With HSEsol, we obtain for Np2Ni2In (100) (P4/mbm, tetragonal) (7.0 Å film) (remark: not the ground state) a calculated band gap of 0.00 eV.

With LDA, we obtain for an isolated sheet of Ge2Si3C5 (Imm2, orthorhombic) (1 layer) a calculated band gap of 0.00 eV.

With r2SCAN, we obtain for RbK4F5 (100) (C2/m, monoclinic) (11.0 Å film) a calculated band gap of 4.85 eV.

With HISS, we obtain for MgEr2 (I4/mmm, tetragonal) a calculated band gap of 0.00 eV.

Calculations on Y3Ga2Sn2 (C2/m) with r2SCAN+D3(BJ) yield a calculated band gap of 0.00 eV.

With HISS, we obtain for TmSeO3Cl (Pnma, orthorhombic) a calculated band gap of 5.73 eV.

Calculations on YMnAu4 (110) (P4/mmm, tetragonal) (7.5 Å film) with HSE06 yield a calculated band gap of 0.00 eV.

Calculations on CuCoS2 (11-20) (R-3m, rhombohedral) (14.9 Å film) with TM yield a calculated band gap of 0.22 eV.

With HSE06, we obtain for KMg3ZnBi3 (R3m, rhombohedral) a calculated band gap of 0.00 eV.

Calculations on Ni2CuS6 (C2/m, monoclinic) with rVV10 yield a calculated band gap of 0.00 eV.

Calculations on Ti5WGe2Si2 (100) (Cmmm, orthorhombic) (3.5 Å film) with HSEsol yield a calculated band gap of 0.00 eV.

With HSE06, we obtain for InGaSbAlAs4 (I-4) a calculated band gap of 0.00 eV.

With HSE03, we obtain for Cs2GeBr6 (110) (Fm-3m, cubic) (15.1 Å film) a calculated band gap of 2.01 eV.

Calculations on CaMnReO8 (Cm, monoclinic) with HSE06+D3(BJ) yield a calculated band gap of 3.44 eV.

With vdW-DF2, we obtain for Sc3NiAl3Si2 (10-10) (P-62m, hexagonal) (22.7 Å film) a calculated band gap of 0.00 eV.

With rMS-RPBEl, we obtain for the (110) surface of Rh2CoAl (Fm-3m) (6.3 Å film) a calculated band gap of 0.00 eV.